DFT results

| formula | symmetry | functional | remark | result |
|---|---|---|---|---|
| Co2Y7Te2 | #44 | DFT (r2SCAN) | - | stiffness coefficient c44 33.0 GPa; stiffness coefficient c55 32.9 GPa; stiffness coefficient c66 43.1 GPa |
| AsP2O7 | #1 | DFT (r2SCAN) | - | stiffness coefficient c11 147 GPa; stiffness coefficient c12 28.7 GPa; stiffness coefficient c13 29.6 GPa; stiffness coefficient c22 92.9 GPa; stiffness coefficient c23 32.1 GPa; stiffness coefficient c33 85.9 GPa |
| Ru2Ba6ON6 | #148 | DFT (r2SCAN) | - | stiffness coefficient c11 116 GPa; stiffness coefficient c12 40.1 GPa; stiffness coefficient c13 33.4 GPa; stiffness coefficient c33 82.7 GPa; stiffness coefficient c44 20.8 GPa; stiffness coefficient c14 1.1 GPa |
| BaGa7 | C2/m | DFT (r2SCAN) | elastically unstable | stiffness coefficient c11 85.1 GPa; stiffness coefficient c12 33.6 GPa; stiffness coefficient c13 40.0 GPa; stiffness coefficient c22 105 GPa; stiffness coefficient c23 39.0 GPa; stiffness coefficient c33 52.8 GPa |
| La2ZnO4 | Pnma | DFT (r2SCAN) | - | stiffness coefficient c11 171 GPa; stiffness coefficient c12 78.3 GPa; stiffness coefficient c13 66.7 GPa; stiffness coefficient c22 179 GPa; stiffness coefficient c23 57.8 GPa; stiffness coefficient c33 116 GPa |
| Lu3Ge4 | #63 | DFT (r2SCAN) | - | stiffness coefficient c11 144 GPa; stiffness coefficient c12 53.6 GPa; stiffness coefficient c13 54.3 GPa; stiffness coefficient c22 172 GPa; stiffness coefficient c23 49.2 GPa; stiffness coefficient c33 146 GPa |
| Ga4Ag3Mg2 | #12 | DFT (r2SCAN) | elastically unstable | stiffness coefficient c44 20.8 GPa; stiffness coefficient c55 18.1 GPa; stiffness coefficient c66 3.9 GPa; stiffness coefficient c15 -11.6 GPa; stiffness coefficient c25 5.8 GPa; stiffness coefficient c35 4.2 GPa |
| Ga2Rh3W | #123 | DFT (r2SCAN) | - | stiffness coefficient c11 431 GPa; stiffness coefficient c12 124 GPa; stiffness coefficient c13 208 GPa; stiffness coefficient c33 281 GPa; stiffness coefficient c44 132 GPa; stiffness coefficient c66 93.4 GPa |
| TaTi4B6 | #65 | DFT (r2SCAN) | - | stiffness coefficient c11 592 GPa; stiffness coefficient c12 70.1 GPa; stiffness coefficient c13 111 GPa; stiffness coefficient c22 497 GPa; stiffness coefficient c23 130 GPa; stiffness coefficient c33 453 GPa |
| AuPd2Ca3 | #65 | DFT (r2SCAN) | - | stiffness coefficient c11 94.5 GPa; stiffness coefficient c12 40.7 GPa; stiffness coefficient c13 42.1 GPa; stiffness coefficient c22 95.7 GPa; stiffness coefficient c23 41.3 GPa; stiffness coefficient c33 97.3 GPa |
| VPN3 | Amm2 | DFT (r2SCAN) | - | stiffness coefficient c11 463 GPa; stiffness coefficient c12 86.2 GPa; stiffness coefficient c13 120 GPa; stiffness coefficient c22 411 GPa; stiffness coefficient c23 161 GPa; stiffness coefficient c33 247 GPa |
| AlZnLa | #62 | DFT (r2SCAN) | - | stiffness coefficient c11 111 GPa; stiffness coefficient c12 29.0 GPa; stiffness coefficient c13 43.9 GPa; stiffness coefficient c22 121 GPa; stiffness coefficient c23 26.5 GPa; stiffness coefficient c33 73.5 GPa |
| Y2TeS | #160 | r2SCAN+rVV10 | - | stiffness coefficient c11 135 GPa; stiffness coefficient c12 44.1 GPa; stiffness coefficient c13 59.2 GPa; stiffness coefficient c33 149 GPa; stiffness coefficient c44 65.8 GPa; stiffness coefficient c14 -10.3 GPa |
| Ba4Si3Br2 | #14 | r2SCAN+rVV10 | - | stiffness coefficient c44 22.7 GPa; stiffness coefficient c55 18.2 GPa; stiffness coefficient c66 14.1 GPa; stiffness coefficient c15 1.2 GPa; stiffness coefficient c25 0.5 GPa; stiffness coefficient c35 -3.2 GPa |
| V3LaO9 | #11 | DFT (r2SCAN) | - | stiffness coefficient c11 90.3 GPa; stiffness coefficient c12 53.3 GPa; stiffness coefficient c13 55.1 GPa; stiffness coefficient c22 173 GPa; stiffness coefficient c23 82.9 GPa; stiffness coefficient c33 142 GPa |
| PtRhCa6 | #38 | r2SCAN+rVV10 | - | stiffness coefficient c11 53.2 GPa; stiffness coefficient c12 25.7 GPa; stiffness coefficient c13 15.7 GPa; stiffness coefficient c22 61.5 GPa; stiffness coefficient c23 25.9 GPa; stiffness coefficient c33 34.5 GPa |